{"formula": "bare (110)-oriented tungsten surface", "case": "surface W atom (bonded to H and 10 W, and to C and Ga of the adsorbate; 0.1 Å above the adsorbate-free surface's top heavy atom; one of 3 alike) beside intact adsorbed GaEt3, adsorption density 0.88 nm⁻²", "xc": "r²SCAN on r²SCAN+rVV10 geometries", "remark": "at best metastable, as a reacted form is lower", "W Bader charge (ground state) [e]": 0.17, "q_Bader(W) with the core hole (hole charge included) [e]": -0.44}